Computed values

Within ωB97X-D3(BJ), gaseous CH2Br⁻ (singlet, anion of: bromomethyl radical) is found to have a zero-point vibrational energy (ZPVE) of 0.606 eV.

gaseous ZrI3⁺ (singlet, cation of: zirconium triiodide) was studied in ωB97X-D3(BJ), where its zero-point vibrational energy (ZPVE) equals 0.065 eV.

gaseous TeO(OH)2⁺ (doublet, cation of: dihydroxooxotellurium) was studied in ωB97X-D3(BJ), where its zero-point vibrational energy (ZPVE) equals 0.787 eV, its minimum harmonic frequency ω_min equals 156 cm-1 and its highest normal-mode frequency (harmonic) equals 3775 cm-1.

gaseous Y(OMe)3 (name: trimethoxoyttrium) was studied in ωB97X-D3(BJ), where its zero-point vibrational energy (ZPVE) equals 3.351 eV.

gaseous Se2⁺ (doublet, cation of: diselenium) was studied in ωB97X-D3(BJ), where its zero-point vibrational energy (ZPVE) equals 0.031 eV and its vibrational wavenumber in the harmonic approximation equals 493 cm-1.

Within ωB97X-D3(BJ), gaseous Ru(CO)2(CNMe)⁻ (doublet, anion of: dicarbonyl(methyl isocyanide)ruthenium) is found to have a zero-point vibrational energy (ZPVE) of 1.698 eV.

Within ωB97X-D3(BJ), gaseous CoBr(CO)3⁻ (doublet, anion of: bromotricarbonylcobalt) is found to have a zero-point vibrational energy (ZPVE) of 0.653 eV, a minimum harmonic frequency ω_min of 43 cm-1 and a highest normal-mode frequency (harmonic) of 2111 cm-1.

gaseous LaCl2(NEtMe)⁻ (doublet, anion of: dichloro(ethylmethylamido)lanthanum) was studied in ωB97X-D3(BJ), where its zero-point vibrational energy (ZPVE) equals 3.011 eV.

gaseous SbMe2(iPr)⁺ (doublet, cation of: isopropyldimethylantimony) was studied in ωB97X-D3(BJ), where its zero-point vibrational energy (ZPVE) equals 4.553 eV.

gaseous CF3CF=CH2 (name: 2,3,3,3-tetrafluoropropene) was studied in ωB97X-D3(BJ), where its zero-point vibrational energy (ZPVE) equals 1.360 eV.

Within ωB97X-D3(BJ), gaseous AlBr3(thf) (name: tribromo(tetrahydrofuran)aluminium) is found to have a zero-point vibrational energy (ZPVE) of 3.388 eV.

Within ωB97X-D3(BJ), gaseous NbO2 (name: niobium dioxide) is found to have a zero-point vibrational energy (ZPVE) of 0.149 eV.

gaseous [(InCl3)2]⁺ (doublet, cation of: indium trichloride dimer) was studied in ωB97X-D3(BJ), where its zero-point vibrational energy (ZPVE) equals 0.225 eV, its minimum harmonic frequency ω_min equals 51 cm-1 and its highest normal-mode frequency (harmonic) equals 442 cm-1.

Within ωB97X-D3(BJ), gaseous TeO2F⁻ (singlet, anion of: fluorodioxotellurium) is found to have a zero-point vibrational energy (ZPVE) of 0.189 eV.

Within ωB97X-D3(BJ), gaseous TeO2Cl⁺ (singlet, rearranged, cation of: chlorodioxotellurium) is found to have a zero-point vibrational energy (ZPVE) of 0.184 eV.

gaseous WCl(OH) (name: chloro(hydroxo)tungsten) was studied in ωB97X-D3(BJ) (remark: a ground state's spin is unsure), where its zero-point vibrational energy (ZPVE) equals 0.389 eV, its minimum harmonic frequency ω_min equals 46 cm-1 and its highest normal-mode frequency (harmonic) equals 3965 cm-1.

gaseous ZrCl3(NMe2)⁺ (doublet, cation of: trichloro(dimethylamido)zirconium) was studied in ωB97X-D3(BJ) (remark: a structure keeps a stray imaginary mode), where its zero-point vibrational energy (ZPVE) equals 2.287 eV.

gaseous CHCl3⁺ (doublet, cation of: trichloromethane) was studied in ωB97X-D3(BJ), where its zero-point vibrational energy (ZPVE) equals 0.541 eV, its minimum harmonic frequency ω_min equals 250 cm-1 and its highest normal-mode frequency (harmonic) equals 3199 cm-1.

Within ωB97X-D3(BJ), gaseous Si(OH) (name: hydroxosilicon) is found to have a zero-point vibrational energy (ZPVE) of 0.342 eV.

Within ωB97X-D3(BJ), gaseous CoCp(CO) (name: carbonyl(cyclopentadienyl)cobalt) is found to have a zero-point vibrational energy (ZPVE) of 2.514 eV.

gaseous ZrFCl (name: chlorofluorozirconium) was studied in ωB97X-D3(BJ), where its zero-point vibrational energy (ZPVE) equals 0.069 eV.

gaseous TiF4(AsH3)⁺ (doublet, in loosely held pieces, cation of: (arsine)tetrafluorotitanium) was studied in ωB97X-D3(BJ), where its zero-point vibrational energy (ZPVE) equals 0.912 eV.

gaseous Zn(NMe2)⁺ (triplet, cation of: (dimethylamido)zinc) was studied in ωB97X-D3(BJ), where its zero-point vibrational energy (ZPVE) equals 2.179 eV.

gaseous MoCp2Me2⁺ (doublet, cation of: bis(cyclopentadienyl)dimethylmolybdenum) was studied in ωB97X-D3(BJ), where its zero-point vibrational energy (ZPVE) equals 6.762 eV.

Within ωB97X-D3(BJ), gaseous Mg(NH2)(OiPr)⁺ (doublet, cation of: amido(isopropoxo)magnesium) is found to have a zero-point vibrational energy (ZPVE) of 3.322 eV.

gaseous Si(CF3)4 (name: tetrakis(trifluoromethyl)silane) was studied in ωB97X-D3(BJ), where its zero-point vibrational energy (ZPVE) equals 1.595 eV.

gaseous As(OEt)2 (name: diethoxoarsenic) was studied in ωB97X-D3(BJ), where its zero-point vibrational energy (ZPVE) equals 3.850 eV.

gaseous CoO(OH)⁻ (quartet, anion of: hydroxooxocobalt) was studied in ωB97X-D3(BJ), where its zero-point vibrational energy (ZPVE) equals 0.386 eV.

Within ωB97X-D3(BJ), gaseous ZrMeF2⁻ (singlet, anion of: difluoro(methyl)zirconium) is found to have a zero-point vibrational energy (ZPVE) of 0.985 eV, a minimum harmonic frequency ω_min of 66 cm-1 and a highest normal-mode frequency (harmonic) of 3089 cm-1.

gaseous IrCl3(NH2)⁺ (singlet, cation of: amidotrichloroiridium) was studied in ωB97X-D3(BJ), where its zero-point vibrational energy (ZPVE) equals 0.855 eV, its minimum harmonic frequency ω_min equals 100 cm-1 and its highest normal-mode frequency (harmonic) equals 3596 cm-1.

gaseous In(NMe3) (name: (trimethylamine)indium) was studied in ωB97X-D3(BJ), where its zero-point vibrational energy (ZPVE) equals 3.327 eV.

gaseous MnI2 (name: manganese diiodide) was studied in ωB97X-D3(BJ), where its zero-point vibrational energy (ZPVE) equals 0.038 eV.